crystal, symmetry, case, theory, remark, result, lab value
ZnV2S4, Ima2, -, r2SCAN+SOC, -, MAE per unit volume 0.039 MJ/m³; magnetocrystalline energy 0.015 meV per magnetic atom, -
ZrTi4Se8, R-3m, -, DFT (r2SCAN), -, Weiss constant θ -41 K, -
Pb(111) on MgCO3(10−14) (calcite structure), -, -, r2SCAN+rVV10, -, interface spacing 2.97 Å, -
LiBaGe2, Pnma, -, r2SCAN+SOC, "The undoped crystal's own electrons and holes change the coefficient by 10 μV/K or more up to 10²¹ per cm³ at 300 K, up to 10²¹ at 600 K and up to 10²¹ at 900 K, and the second set's often at heavier doping and lower temperature too. Those values hang on the overlap, and on giving electrons and holes the same relaxation time. r2SCAN can close a real gap. HSE06 gives these bands no gap", intrinsic Seebeck coefficient along the c axis at 300 K -14 μV K⁻¹, -
Pd3Au2Zn, Cmmm, 197Au Mössbauer spectrum, DFT (r2SCAN), -, quadrupolar splitting for Au -0.27 mm/s; principal EFG component Vzz at the Au site -2.30 ×10²¹ V/m²; Au-site field-gradient asymmetry parameter 0.85, -
cubic Si(111)/cubic Ge(111) heterointerface, -, -, r2SCAN+rVV10 with HSE06 band edges, -, hole barrier from Si into Ge -0.96 eV; electron barrier from Ge into Si -0.52 eV, "the interface of Ge with Si: conduction band offset 0.16 eV (in size, average, amorphous or crystalline overlayers on (111), photoemission); the interface of Si with Ge: valence band offset 0.4 eV (Ge's edge is the higher, inferred from common Al2O3 conduction band reference, not a direct heterojunction, internal photoemission)"
tetragonal Ca5BiP2, I4/mcm, -, r2SCAN+rVV10, -, magnetization M 0.00 μB per atom, -
orthorhombic nickel hydrogencyanamide, Pnnm, for T = 300 K, DFT (r2SCAN), -, median mean free path (MFP) of heat-conducting phonons 25 nm; median relaxation time of heat-carrying phonons 6.5 ps, -
monoclinic Cu2Au2Zn7, C2/m, -, DFT (r2SCAN), -, principal EFG component Vzz at the Au site 12.8 ×10²¹ V/m²; Au-site field-gradient asymmetry parameter 0.12, -
tetragonal lithium calcium germanate, I-42m, vacant germanium site (Va_Ge), hybrid DFT (HSE06), further charges may be stable, ε(0/2-) − Ev 3.20 eV; Ec − ε(0/2-) 2.97 eV, -
trigonal RbCr(SeO4)2, P-3, -, r2SCAN+SOC, -, μ_orb of Cr (spins ∥ [−0.05 0.06 1]) -0.028 Bohr magnetons; μ_orb of Cr (spins ∥ [1 0.03 0.03]) -0.027 Bohr magnetons, -
triclinic GdNb2O6, P-1, -, r2SCAN shifted to the HSE06 gap, -, RI at 589 nm 1.67; birefringence Δn at long wavelengths 0.923; refractive-index anisotropy at 589 nm 0.710; direct absorption edge (α = 1 μm⁻¹) 1.31 eV, -
tetragonal LiAcPt2In, I-4m2, -, DFT (r2SCAN), -, principal EFG component Vzz at the Pt site -32.3 ×10²¹ V/m²; Pt-site field-gradient asymmetry parameter 0.80, -
monoclinic ZnAl4O7, C2/c, free holes, HSE06+SOC, "The holes are so heavy that they may hop rather than move in bands, which the calculation assumes", "Seebeck coefficient (1e+21 cm⁻³ doping, 600 K) 230 μV K⁻¹", -
Cs2Au2GeS4, Fddd, 197Au Mössbauer spectrum, r2SCAN+rVV10, -, quadrupolar splitting for Au -5.72 mm/s; principal EFG component Vzz at the Au site -52.6 ×10²¹ V/m²; Au-site field-gradient asymmetry parameter 0.39, -
tetragonal Cs2IrI2Cl4, I4/mmm, -, DFT (r2SCAN), -, Curie transition temperature 75 K; T_ord (mean field) 104 K; Weiss constant θ 104 K; spin-wave stiffness coefficient 362 meV Å²; micromagnetic exchange stiffness 0.51 pJ/m, -
orthorhombic CoPt5, Cmmm, -, DFT (r2SCAN), -, interband contribution to ε2 at 0.5 eV 123; interband contribution to ε2 at 0.75 eV 82; interband contribution to ε2 at 1 eV 68; interband contribution to ε2 at 1.25 eV 51; interband contribution to ε2 at 1.5 eV 39; interband contribution to ε2 at 2 eV 26, -
monoclinic La3ONS2, C2/m, fluorine replacing oxygen (F_O), r2SCAN with HSE06 band edges, further charges may be stable, ε(1+/0) − Ev 2.88 eV, -
orthorhombic Mg6RhIr, Pmm2, 193Ir Mössbauer parameters, DFT (r2SCAN), -, quadrupolar splitting for Ir -0.59 mm/s; principal EFG component Vzz at the Ir site -3.59 ×10²¹ V/m²; Ir-site field-gradient asymmetry parameter 0.59, -
ZrRhAu, P63/mmc, 197Au Mössbauer spectrum, DFT (r2SCAN), -, quadrupolar splitting for Au -0.68 mm/s; principal EFG component Vzz at the Au site -6.38 ×10²¹ V/m²; Au-site field-gradient asymmetry parameter 0.00, -
orthorhombic EuYAgTe3, Cmcm, -, r2SCAN+U, -, Curie transition temperature 2.5 K; T_ord (mean field) 3.5 K; Weiss constant θ 3.5 K; magnon bandwidth 0.40 meV, -
orthorhombic Ba3Pu2O5S2, Cmcm, -, DFT (r2SCAN), -, ΔEf -3.04 eV per atom, -
trigonal GaGeAsS, P3m1, -, r2SCAN+rVV10, -, square root of the c-axis mean-square displacement (MSD) of S at 298 K 0.129 Å; square root of the mean-square displacement (MSD) of S along an axis normal to c at 298 K 0.094 Å, -
KLi4Cu3F12, Im-3, -, hybrid DFT (HSE06), -, max abs(m) in Cu atomic spheres 0.82 Bohr magnetons, -